{"formula": "cesium niobate", "sg": "#160", "xc": "hybrid DFT (HSE06)", "remark": "doubtful", "directionally averaged hole effective mass (harmonic mean) [m0]": 2.771}
{"formula": "MgTiRhIn", "sg": "#216", "xc": "DFT (r2SCAN)", "directionally averaged hole effective mass (harmonic mean) [m0]": 0.878, "Voigt–Reuss–Hill shear modulus [GPa]": 40.53, "Hill Young's modulus EH [GPa]": 110.2, "elastic stiffness coefficient c11 [GPa]": 153.2, "elastic stiffness coefficient c12 [GPa]": 118.3}
{"formula": "MgZnNa2F6", "sg": "#225", "xc": "DFT (LDA)", "remark": "doubtful", "directionally averaged hole effective mass (harmonic mean) [m0]": 3.695}
{"formula": "MgLu2SiO6", "sg": "#87", "xc": "r²SCAN+D3(BJ)-ATM", "directionally averaged hole effective mass (harmonic mean) [m0]": 2.140}
{"formula": "MgGa2Se3Te", "sg": "#1", "xc": "DFT (LDA)", "directionally averaged hole effective mass (harmonic mean) [m0]": 0.314}
{"formula": "Ga5Al3P8", "sg": "R3m", "xc": "DFT (r2SCAN)", "directionally averaged hole effective mass (harmonic mean) [m0]": 0.329}
{"formula": "aluminum niobate", "sg": "#65", "xc": "DFT (LDA)", "directionally averaged hole effective mass (harmonic mean) [m0]": 1.643}
{"formula": "MgCdZn2O4", "sg": "Cmmm", "xc": "vdW-DF2", "remark": "doubtful", "directionally averaged hole effective mass (harmonic mean) [m0]": 0.948}
{"formula": "monoclinic RbCN", "xc": "mTASK", "directionally averaged hole effective mass (harmonic mean) [m0]": 3.051}
{"formula": "CsCdTlF4", "sg": "#107", "xc": "DFT (r2SCAN)", "directionally averaged hole effective mass (harmonic mean) [m0]": 2.007}
{"formula": "Ca3Zn3S5Se", "sg": "P3m1", "xc": "DFT (r2SCAN)", "directionally averaged hole effective mass (harmonic mean) [m0]": 0.475}
{"formula": "Cs4H4TeSSe2", "sg": "#8", "xc": "DFT-PBEsol", "remark": "doubtful", "directionally averaged hole effective mass (harmonic mean) [m0]": 0.913}
{"formula": "KAgTl2O2", "sg": "#8", "xc": "DFT (r2SCAN)", "directionally averaged hole effective mass (harmonic mean) [m0]": 1.133}
{"formula": "InGaTeS2", "sg": "#36", "xc": "rVV10", "directionally averaged hole effective mass (harmonic mean) [m0]": 0.539, "Voigt–Reuss–Hill shear modulus [GPa]": 18.15, "Hill Young's modulus EH [GPa]": 46.32, "highest zone-center phonon frequency of the computed cell [1/cm]": 348.1, "ΔE_mix vs. Cmc21 InGaTe3 and Cmc21 InGaS3 [meV/atom]": -0.103, "VRH Poisson's ratio": 0.276}
{"formula": "LiK2BiCl6", "sg": "#146", "xc": "DFT (r2SCAN)", "directionally averaged hole effective mass (harmonic mean) [m0]": 2.096}
{"formula": "Na4BrCl3", "sg": "#38", "xc": "hybrid DFT (HSE06)", "remark": "doubtful", "directionally averaged hole effective mass (harmonic mean) [m0]": 2.505}